First-principles data

1. amorphous phase of AlN, one He atom, passing through a ring of 5 Al and 5 N at one periodic cell's bottleneck, centred 1.12 Å from the nearest atom of the undisturbed structure, closest contact 2.02 Å between He of the gas and N of the glass: r2SCAN on r2SCAN+rVV10 geometries (remark: not checked against measurements; a learned potential made the glass; bonds of the glass change) permeation energy barrier ΔE_perm (top of the easiest pathway through the glass, with the free gas as zero) 2.69 eV, migration barrier from the lowest-energy site to the highest saddle point on the most favorable path through the glass 2.24 eV
2. amorphous silicon oxyfluoride (SiOF) whose F atomic fraction is 7% (represented by Si36F8O68), one H2O molecule, passing through a ring of 8 Si and 8 O at one periodic cell's bottleneck, centred 2.32 Å from the nearest atom of the undisturbed structure, closest contact 1.85 Å between H of the gas and O of the glass: r2SCAN on r2SCAN+rVV10 geometries (remark: not checked against measurements; the glass is a bond-switching model) permeation energy barrier ΔE_perm (top of the easiest pathway through the glass, with the free gas as zero) 0.04 eV, migration barrier from the lowest-energy site to the highest saddle point on the most favorable path through the glass 0.38 eV
3. amorphous phase of ZrO2, one Ne atom, passing through a ring of 5 Zr and 5 O at one periodic cell's bottleneck, centred 1.61 Å from the nearest atom of the undisturbed structure, closest contact 2.12 Å between Ne of the gas and O of the glass: r2SCAN on r2SCAN+rVV10 geometries (remark: not checked against measurements; a learned potential made the glass; bonds of the glass change) permeation energy barrier ΔE_perm (top of the easiest pathway through the glass, with the free gas as zero) 3.27 eV, migration barrier from the lowest-energy site to the highest saddle point on the most favorable path through the glass 2.82 eV
4. ordinary-density a-SiO2 constructed with a bond-switching algorithm, one NH3 molecule: rev-vdW-DF2 on r2SCAN+rVV10 geometries (remark: not checked against measurements; the glass is a bond-switching model; in some cells a lower path may be missing) median E_a for permeation (highest transition state on the easiest route through the glass vs. the free gas, n = 5 cells) 0.43 eV, 5-cell median of the bottleneck energy on the easiest diffusion path through the glass, relative to the most stable site 1.12 eV
5. organosilicate glass (SiCOH) with CH3/Si = 1 (Si22C22O33H66 model), one CO2 molecule, diffusion bottleneck in a single cell, its center 2.23 Å from the closest atom of the guest-free glass, closest contact d(O–H) = 2.40 Å: r2SCAN on r2SCAN+rVV10 geometries (remark: not checked against measurements; the glass is a bond-switching model; one of the path's saddles is unconfirmed, so the barrier may be too low) permeation energy barrier ΔE_perm (top of the easiest pathway through the glass, with the free gas as zero) 0.15 eV, migration barrier from the lowest-energy site to the highest saddle point on the most favorable path through the glass 0.28 eV
6. Si28B6P4O75 model of BPSG with three B and two P for every 14 Si, one Kr atom, at the migration bottleneck of one glass model, inside a ring with 5 Si, 2 B and 7 O members, centred 2.01 Å from the nearest atom before gas insertion, tightest contact 2.63 Å from guest Kr to host O: r2SCAN on r2SCAN+rVV10 geometries (remark: not checked against measurements; the glass is a bond-switching model; bonds of the glass change; counted from a lower form of the glass) permeation energy barrier ΔE_perm (top of the easiest pathway through the glass, with the free gas as zero) 2.51 eV, migration barrier from the lowest-energy site to the highest saddle point on the most favorable path through the glass 2.46 eV
7. amorphous phase of HfO2, one Ar atom, passing through a ring of 4 Hf and 4 O at one periodic cell's bottleneck, centred 1.78 Å from the nearest atom of the undisturbed structure, closest contact 2.40 Å between Ar of the gas and O of the glass: rev-vdW-DF2 on r2SCAN+rVV10 geometries (remark: not checked against measurements; a learned potential made the glass; bonds of the glass change; a lower path may be missing) permeation energy barrier ΔE_perm (top of the easiest pathway through the glass, with the free gas as zero) 5.27 eV, migration barrier from the lowest-energy site to the highest saddle point on the most favorable path through the glass 3.53 eV
8. organosilicate glass (SiCOH) in porous form (methyl:Si = 2:3, cell formula Si27C18O45H54), one CO molecule, diffusion bottleneck in a single cell, its center 2.83 Å from the closest atom of the guest-free glass, closest contact d(C–H) = 2.77 Å: r2SCAN on r2SCAN+rVV10 geometries (remark: not checked against measurements; the glass is a bond-switching model; the top is approximate, as no saddle converged) permeation energy barrier ΔE_perm (top of the easiest pathway through the glass, with the free gas as zero) -0.03 eV, migration barrier from the lowest-energy site to the highest saddle point on the most favorable path through the glass 0.09 eV
9. organosilicate glass (SiCOH) with CH2 as a quarter of its bridges (modelled as Si32C16O48H32), one Kr atom, at one cell's bottleneck, in a ring of 8 Si, 3 C and 5 O atoms, centred 1.83 Å from the nearest atom of the undisturbed glass, closest contact Kr to H 2.37 Å: rev-vdW-DF2 on r2SCAN+rVV10 geometries (remark: not checked against measurements; the glass is a bond-switching model) permeation energy barrier ΔE_perm (top of the easiest pathway through the glass, with the free gas as zero) 0.98 eV, migration barrier from the lowest-energy site to the highest saddle point on the most favorable path through the glass 1.27 eV
10. amorphous Si4O5N2, one HF molecule, at one cell's bottleneck, in a ring of 6 Si, 1 N and 5 O atoms, centred 2.11 Å from the nearest atom of the undisturbed glass, closest contact H to O 1.55 Å: PBE0-D3(BJ) on r2SCAN+rVV10 geometries (remark: not checked against measurements; a learned potential made the glass; for the intact gas, which may also react with the glass) permeation energy barrier ΔE_perm (top of the easiest pathway through the glass, with the free gas as zero) 0.61 eV, migration barrier from the lowest-energy site to the highest saddle point on the most favorable path through the glass 1.11 eV
11. H-containing amorphous SiOCN (11 at.% H, simulated as Si40O40N18C10H14), one CO2 molecule: r2SCAN+rVV10 (remark: not checked against measurements; the glass is a bond-switching model; for the intact gas, which may also react with the glass) median E_a for permeation (highest transition state on the easiest route through the glass vs. the free gas, n = 5 cells) 0.58 eV, E_top − E_gas for permeation, ZPE included (highest point of the easiest path through the glass above the free-gas level, 5-cell median) 0.62 eV, 5-cell median of the bottleneck energy on the easiest diffusion path through the glass, relative to the most stable site 1.12 eV, ZPE-corrected E_a for diffusion (energy maximum on the lowest-barrier route through the amorphous solid, relative to the deepest site, median of 5 cells) 1.14 eV
12. amorphous hydrogenated silicon carbonitride (a-SiCN:H) containing 21 at.% hydrogen (Si46N32C26H28 model), one HF molecule, site: one cell's bottleneck, ring: 10 Si, 4 C, 6 N, center to nearest atom of undisturbed glass: 2.23 Å, shortest contact: H–H 2.03 Å: rev-vdW-DF2 on r2SCAN+rVV10 geometries (remark: not checked against measurements; the glass is a bond-switching model; for the intact gas, which may also react with the glass) permeation energy barrier ΔE_perm (top of the easiest pathway through the glass, with the free gas as zero) -0.25 eV, migration barrier from the lowest-energy site to the highest saddle point on the most favorable path through the glass 0.64 eV